DFT results

Cl-terminated Si(111) with one Cl per top-layer Si atom, etch step Cl2(g) → Cl (held as an anion, near the surface but with no covalent bond to it) + Cl (on its neighbour Si and the site's own Si), with the surface's Si-Si (the named bond) parted (the first reaction of Cl2 near the Si-Si back bond of (*Si)2SiCl2; once the site has reacted with 1 Cl2), 1.15 nm² cell | RPBE//r2SCAN+rVV10 (remark: not checked against measurements; an adsorbed atom starts beneath the surface; includes the strain of a crowded layer) | adsorption energy before reaction (negative if bound) 0.10 eV | reaction energy with the separated reactants as the zero of energy 0.63 eV